DFT results

compound  space group  case  theory  remark  magnetic moment [μB/atom]  experiment
MnFe2Ga  Fm-3m  -  r2SCAN meta-GGA  not the ground state  1.62  -
K2MnH6  Fm-3m  -  DFT-LDA  -  0.33  -
Al2CoCu2  Fmmm  -  r2SCAN meta-GGA  -  0.13  -
Fe3Al5  P4/mmm  (110)-oriented surface, 4.1 Å thick film  r2SCAN meta-GGA  -  0.77  -
CoPt  P4/nmm  -  HSE06 hybrid DFT  doubtful: the cells may be in different spin or electronic states, so their differences needn't come from the stated change  1.30  CoPt (tetragonal, P4/mmm): saturation moment per atom 1.18 μB
potassium manganese chloride  P4/mbm  -  HSE03  not the ground state  1.00  -
K2NiCl4  I4/mmm  (001)-oriented surface, 15.0 Å thick film  r2SCAN+rVV10  -  0.29  -
CsCl-type NpAs  Pm-3m  (110) surface, 9.7 Å film  GGA-PBEsol  -  1.98  -